DFT results

Task: estimate the r2SCAN with independent particles and r2SCANh's gap, at long wavelengths result for In2Al3As5 (Imm2) (gap: own, wavelength: 1550, thickness: 500).
Answer: independent-particle refractive index in the long-wavelength limit 2.97 and long-wavelength birefringence in the independent-particle approximation 0.021

Q: What does r2SCAN with independent particles and G0W0's gap, at long wavelengths give for MgNb2O4 (Pnnm) (gap: G0W0, wavelength: 1550, thickness: 500)?
A: The independent-particle refractive index in the long-wavelength limit is 2.78 and the long-wavelength birefringence in the independent-particle approximation is 0.965.